Calculations on C10H12N2O3S [No. 2] with r²SCAN+rVV10 yield a C 2p orbital occupancy per atom of 2.8, a carbon 2p band centre (filled states only, valence band top at zero) of -5.16 eV, a H 1s orbital occupancy per atom of 0.6, a hydrogen 1s band centre (filled states only, valence band top at zero) of -5.87 eV, an O 2p orbital occupancy per atom of 4.4 and an oxygen 2p band centre (filled states only, valence band top at zero) of -3.79 eV.

With r2SCAN, we obtain for CuZrSc4 [No. 123] a Sc 3d orbital occupancy per atom of 1.8, an occupied Sc 3d band center relative to the Fermi level of -1.13 eV, a Zr 4d orbital occupancy per atom of 3.3, an occupied Zr 4d band center relative to the Fermi level of -1.11 eV, a Cu 3d orbital occupancy per atom of 9.7 and an occupied Cu 3d band center relative to the Fermi level of -3.45 eV.

With r²SCAN shifted to the HSE06 gap, we obtain for CaSO4 [No. 31] an energy at which direct absorption first reaches 1 per micrometre of 8.77 eV, a calculated onset energy in excess of the band gap Eg of 0.87 eV, an energy at which direct absorption first reaches 10 per micrometre of 8.90 eV, an α_dir(589 nm) of 0.00 per μm and a maximum theoretical PV efficiency for a 0.5-micrometer-thick absorber (direct absorption only) of 0.0 %.

With r2SCAN, we obtain for Rb3Sc(OH)6 [R-3c] an ab-plane effective electron mass of 0.56 mₑ and a c-axis electron effective mass of 0.50 mₑ.

With r²SCAN+rVV10, we obtain for BiInSr [No. 62] a G of 13.1 GPa, a Young's modulus E of 34.3 GPa, a Poisson ratio of 0.31, a density of 6.57 g/cm³, a bulk modulus of 29.7 GPa and a universal anisotropy index A^U of 0.68.

With r2SCAN, we obtain for V4BC2 [Cmcm] a V 3d orbital occupancy per atom of 3.8, an occupied V 3d band center relative to the Fermi level of -2.79 eV, a B 2p orbital occupancy per atom of 2.7, an occupied B 2p band center relative to the Fermi level of -3.18 eV, a C 2p orbital occupancy per atom of 3.3 and an occupied C 2p band center relative to the Fermi level of -4.55 eV.

With r2SCAN, we obtain for Al6Cu6Hf [No. 71] a ⟨q_Bader⟩(Hf) of 1.30 e, a ⟨q_Bader⟩(Cu) of -1.17 e and a ⟨q_Bader⟩(Al) of 0.95 e.

With r2SCAN, we obtain for Pt5Mg3 [No. 55] a reflectance (λ = 450 nm) of 60 %, a reflectance (λ = 550 nm) of 64 %, a reflectance (λ = 633 nm) of 64 % and a reflectance (λ = 650 nm) of 65 %.

With r2SCAN, we obtain for GaZn3Ca2 [No. 8] a formation energy per atom of -0.4 eV per atom.

Calculations on C11H13NO [No. 4] with r²SCAN+rVV10 yield a NN H–N separation of 1.01 Å, a NN C–H separation of 1.08 Å, a NN C–O separation of 1.37 Å, a first-neighbor distance r(C–C) of 1.38 Å and a NN C–N separation of 1.38 Å.

Calculations on C18H10N2SSe [No. 31] with r²SCAN+rVV10 yield a c-axis electron effective mass of 3.2 mₑ, an electron effective mass along a of 5.1 mₑ and an electron effective mass along b of 8.9 mₑ.

With r2SCAN, we obtain for Fe3PdSb8 [P2/m] a formation energy per atom of 0.0 eV per atom.

Calculations on Rh4Mn3LaO12 [No. 204] with r²SCAN+U yield a magnetic moment per atom of 0.0 μB/atom.

Calculations on C3H5CuN4S [No. 14] with r²SCAN+rVV10 shifted to the HSE06 gap yield a refractive index n at 33° from [100] (λ = 589 nm) of 1.78, a refractive index n for 589 nm light polarised at 16° to the c axis of 2.01 and a nb(589 nm) of 2.01.

With r2SCAN, we obtain for Al13Mg16 [No. 217] a stiffness coefficient c11 of 99.8 GPa, a stiffness coefficient c12 of 31.4 GPa and a stiffness coefficient c44 of 29.1 GPa.

Calculations on La2Ni2Al3 [C2/m] with r2SCAN yield an interband part of Im ε(ω) at a photon energy of 0.5 eV of 77, an interband part of Im ε(ω) at a photon energy of 0.75 eV of 52, an interband part of Im ε(ω) at a photon energy of 1 eV of 37, an interband part of Im ε(ω) at a photon energy of 1.25 eV of 26, an interband part of Im ε(ω) at a photon energy of 1.5 eV of 20 and an interband part of Im ε(ω) at a photon energy of 2 eV of 20.